Calculated properties

GGA-PBEsol run on La3Li3Bi2Sb2 (space group I-4) finished: ΔE_mix vs. I-43d La3Li3Bi4 and I-43d La3Li3Sb4 = 2.500 meV atom⁻¹